Q: What does rev-vdW-DF2 give for SiCl3/Si-terminated Mo3Si(110) with an Cl precoverage of 4.4 nm⁻² (1.35 nm² cell)?
A: The shortest Si-Mo distance (adsorbate Si, surface Mo) is 2.50 Å, the shortest Cl-Mo distance (adsorbate Cl, surface Mo) is 2.58 Å and the maximum Cl–Si bond distance in the adsorbate is 2.28 Å.